Within PBEsol, Ba2AlAu [Amm2] is found to have a ν (Hill average) of 0.387, a polycrystalline P-wave velocity of 2.511 km/s, a transverse acoustic velocity v_T in polycrystalline form of 1.080 km/s and a Θ_D (elastic) of 112.4 K.

Within PBEsol, Ag1 Cd1 Zr6 [No. 200] is found to have a ν (Hill average) of 0.298, a polycrystalline P-wave velocity of 4.792 km/s, a transverse acoustic velocity v_T in polycrystalline form of 2.569 km/s and a Θ_D (elastic) of 310.0 K.

Within PBEsol, Cu1 Ni1 Sr2 [No. 160] is found to have a ν (Hill average) of 0.310, a polycrystalline P-wave velocity of 3.126 km/s, a transverse acoustic velocity v_T in polycrystalline form of 1.639 km/s and a Θ_D (elastic) of 178.2 K.

Within vdW-DF2, ordered FrCl₀.₂₅Br₀.₇₅ [No. 221] is found to have a ν (Hill average) of 0.316, a polycrystalline P-wave velocity of 2.055 km/s, a transverse acoustic velocity v_T in polycrystalline form of 1.065 km/s and a Θ_D (elastic) of 94.89 K.